rhombohedral BaLa₂Ru intermetallic [R3m] | r2SCAN | degree of spin polarization of the current: 52 %